Q: What does r2SCAN+D4 give for the (010) surface of Mg3S2Se in Immm (7.9 Å film)?
A: The CBM depth below vacuum is 2.6 eV.

Q: What does GGA-PBEsol give for the (010) surface plane of laurionite-type HPbOI (10.4 Å film)?
A: The surface energy σ is 0.3 J m⁻².

Task: estimate the r2SCAN meta-GGA result for the (101) surface plane of U<sub>2</sub>N<sub>2</sub>Te in #139 (11.0 Å film) (remark: doubtful: it includes the strain energy of another functional's geometry).
Answer: surface energy σ 1.1 J m⁻²

Task: estimate the PBEsol+DMFT result for the V<sub>Ni</sub><sup>×</sup> defect in Co<sub>5</sub>Ni<sub>2</sub>Al<sub>7</sub> in #2 (28-atom cell).
Answer: maximum long-time d-shell magnetic moment in the paramagnetic phase 0.259 μ_B and largest instantaneous d-shell magnetic moment 1.343 μ_B

Task: estimate the HSE06 hybrid DFT result for the Be<sub>Al</sub> defect (next to 2 As and 2 P) in InAl<sub>3</sub>P<sub>2</sub>As<sub>2</sub> in #115 (1 in 12) (remark: doubtful: the k-mesh, or the interpolation on it, may be too coarse).
Answer: cell spin magnetic moment 0.999 μ_B and largest on-site spin moment 0.120 μ_B

Task: estimate the PBEsol+DMFT result for the (010) surface plane of MgLa<sub>2</sub>RhO<sub>6</sub> in #14 (5.6 Å film).
Answer: maximum long-time d-shell magnetic moment in the paramagnetic phase 0.736 μ_B and largest instantaneous d-shell magnetic moment 1.384 μ_B

Q: What does r2SCAN+rVV10 give for the (11-20) surface of BaNi3 in R-3m (12.2 Å film)?
A: The work function φ is 3.0 eV.

Task: estimate the r2SCAN+rVV10 result for Pt<sub>2</sub>PdIn<sub>4</sub> in #166.
Answer: calculated E<sub>g</sub> 0.0 eV

Q: What does PET-MAD-S 1.6 (machine-learned potential) give for the Nb<sub>Al</sub><sup>×</sup> defect in NbPd<sub>2</sub>Al in #123 (32-atom cell, from the pure elements)?
A: The defect formation enthalpy ΔH<sub>f</sub> is 2.4 eV.

Q: What does r2SCAN meta-GGA give for Hg<sub>2</sub>AlGa<sub>3</sub>Se<sub>4</sub> in #8?
A: The heat of formation is -0.6 eV/atom.

Q: What does HSE06 hybrid DFT give for the (010) surface of CuBSSe in Cc (3.6 Å film)?
A: The calculated direct gap E<sub>g</sub>,dir is 2.813 eV.

Task: estimate the GGA-PBEsol result for the (110) surface plane of Sc<sub>2</sub>IrAl in #123 (7.0 Å film).
Answer: work function φ 4.1 eV

Task: estimate the GGA-PBEsol result for the Ga<sub>Zn</sub> defect in barium zinc pyrophosphate in #2 (1 in 4).
Answer: cell spin magnetic moment 1 μ_B and largest on-site spin moment 0.254 μ_B

Q: What does r2SCAN+D3(BJ)-ATM give for Ag<sub>2</sub>Cu<sub>7</sub> in #162 (remark: doubtful: it includes the strain energy of another functional's geometry)?
A: The heat of formation is 0.1 eV/atom.

Task: estimate the HSE06 hybrid DFT result for Zn3HgS4 in P63mc (remark: doubtful: it includes the strain energy of another functional's geometry).
Answer: mixing energy relative to ZnS and HgS in the P63mc structure 9.55 meV/atom

Task: estimate the r2SCAN meta-GGA result for the O<sub>i</sub><sup>×</sup> defect in ScIn<sub>2</sub>GaO<sub>6</sub> in #8 (30-atom cell).
Answer: calculated widest gap in the density of states around E<sub>F</sub> 2.767 eV and calculated highest occupied to lowest unoccupied eigenvalue gap 2.767 eV